compound; space group; case; method; result; observed
titanium monosilicide; Cmmm; uniaxial strain ∥ [010]: -1%; MACE-MPA-0 (machine-learned potential); lowest optical phonon at the zone centre (negative if imaginary) 153.7 cm⁻¹; -
Mg3ZnO4; R-3m; -1% biaxial strain in the (0001) plane; SevenNet-0+D3(BJ) (machine-learned potential); volume 9.3 Å³/atom; -
ordered In0.5Ga0.5Se; R3m; biaxially strained by +1% in the (0001) plane; PBE+D3(BJ); strain normal to the (0001) plane -0.696 %; -
2H-carborundum; P63mc; biaxially strained by +1% in the (0001) plane; HSE06@PBE; calculated band gap 3.31 eV; unstrained SiC (2H, P63mc): band gap 3.2 eV
Bi2Sb2SeTe5; Cm; -; PBE+D3(BJ); "lattice constant a 20.02 Å; lattice constant b 4.283 Å; lattice constant c 7.437 Å; density 7.232 g/cm³; mean distance to the nearest neighbour 2.989 Å; β of the conventional cell 96.89 °"; -
B2PN; -; sheet; HSE; electron affinity 2.77 eV; -
SnSi11; R3; +4.5% biaxial strain in the (0001) plane; DFT-LDA; volume 22.2 Å³/atom; -
ordered Ge0.25Si0.75; R3m; (0001) biaxial strain, ε_∥ = +4.5%, ε_⊥ = 0; PET-MAD-S 1.6 (machine-learned potential); "energy relative to the unstrained cell 49.66 meV/atom; mean in-plane stress, positive in tension 7.776 GPa"; -
ordered ZnS0.5Se0.5; P-4m2; -; GGA-PBEsol; volume 20.7 Å³/atom; -
Sr2RuNbO6; P4/mmm; -; SCAN; "density of states within about 0.2 eV of the Fermi level 0.470 states/eV per atom; largest spin moment on one atom 0.001 μB"; -
Pb3SiSe; P3m1; -; PET-OMat-S (machine-learned potential); formation energy 0.01 eV/atom; -
Be3MnAu3Hg; R3; biaxially strained by +3% in the (0001) plane; GGA-PBEsol; volume 14.4 Å³/atom; -